Simulation summary

As₂Be₂Ge₂PSb in P1, no. 1 by DFT (PBEsol) => calculated bandgap energy 0.00 eV
NbF4 in I4/mmm, sheet, 1 layer by r²SCAN+D3(BJ) => calculated bandgap energy 0.00 eV
CuGdS₂ (1 1 0) in P2₁/c, no. 14, film thickness 9.3 Å by hybrid DFT (HSE06) => calculated bandgap energy 2.22 eV
Hf2MoPd in Fm-3m, (110) surface, 4.6 Å film by hybrid DFT (HSE06) => calculated bandgap energy 0.00 eV
LuO₈ScTa₂ in P2, no. 3 by DFT-LDA => calculated bandgap energy 4.02 eV
Hf₂S₆Zr in P3̄1m, no. 162 by DFT (r2SCAN) => calculated bandgap energy 1.27 eV
CaCuLaTe₃ (0 0 1) in P2₁/m, no. 11, film thickness 9.6 Å by HSEsol => calculated bandgap energy 1.50 eV
InRh₅Sc₄ (1 1 0) in P4/mmm, no. 123, film thickness 9.1 Å by DFT (r2SCAN) => calculated bandgap energy 0.00 eV
As₂F₁₂Mn in P1̄, no. 2, freestanding sheet, 1 monolayer by HSEsol => calculated bandgap energy 5.20 eV
BSe₂Ta₂ in R3̄m, no. 166, freestanding sheet, 1 monolayer by HSE06+D3(BJ) => calculated bandgap energy 0.00 eV
Pt₂ScY (1 1 0) in Fm3̄m, no. 225, film thickness 4.8 Å by r²SCAN+SOC => calculated bandgap energy 0.00 eV
AsCl₄Hg₆P₃ in P1, no. 1 by HSE06+D3 => calculated bandgap energy 1.68 eV
Ba₃CaTe₄ in Cmmm, no. 65 by M06 => calculated bandgap energy 2.87 eV
CoAu5In4 in Cm by hybrid DFT (HSE06) => calculated bandgap energy 0.00 eV
BCaRu (1 0 0) in P4/nmm, no. 129, film thickness 9.9 Å by r²SCAN+SOC => calculated bandgap energy 0.00 eV
Br₄Cl₂HfIn₂ (0 0 1) in C2/m, no. 12, film thickness 6.0 Å by GLLB-SC => calculated bandgap energy 4.50 eV
CoGeMnTi (1 1 0) in F4̄3m, no. 216, film thickness 8.1 Å by PBEsol+DMFT => calculated bandgap energy 0.00 eV
Sc5Ni4Zn in P4/mmm, (101) surface, 12.4 Å film by hybrid DFT (HSE06) => calculated bandgap energy 0.00 eV
DyCo2Si2 in I4/mmm by HISS => calculated bandgap energy 0.00 eV
MgO₄Ti₂ in Cmcm, no. 63 by DFT (PBEsol) => calculated bandgap energy 0.00 eV
Co₂LaZn₅ (0 1 0) in Immm, no. 71, film thickness 7.2 Å by HSE12s => calculated bandgap energy 0.00 eV
Br₃Ca₂CdSb in P4/mmm, no. 123 by hybrid DFT (HSE06) => calculated bandgap energy 0.00 eV
Cd₃Mg₂S₃Se₂ (1 0 0) in Imm2, no. 44, film thickness 6.2 Å by DFT (PBEsol) => calculated bandgap energy 1.66 eV
FrI₃Zn (1 1 0) in Cmc2₁, no. 36, film thickness 14.5 Å by HSEsol => calculated bandgap energy 4.13 eV